{"compound": "α-Al2O3", "space_group": "R-3c", "system": "La on Al's site next to Zr on Al's site, charge 0, spin 1/2, about C3 symmetry, nucleus: Al with 6 O at 1.83 to 2.00 Å, 2.89 Å from the atom with the most spin, mean of 3 alike", "method": "DD-PBE0 on HSE06 geometries", "remark": "the isotropic part lacks core polarization", "²⁷Al isotropic hyperfine coupling constant [MHz]": 4.07, "²⁷Al anisotropic hyperfine constant b (A∥ = a + 2b) [MHz]": 0.49}
{"compound": "aluminium nitride", "system": "hafnium substitutional on aluminum adjacent to a hydrogen interstitial defect, charge +1, spin 1/2, about Cs symmetry, nucleus: Al with 4 N at 1.88 to 1.90 Å, 3.91 Å from the atom with the most spin, mean of 2 alike", "method": "r2SCAN on HSE06 geometries", "remark": "this charge is never the stable one; the isotropic part lacks core polarization", "²⁷Al isotropic hyperfine coupling constant [MHz]": 27.7, "²⁷Al anisotropic hyperfine constant b (A∥ = a + 2b) [MHz]": 3.30}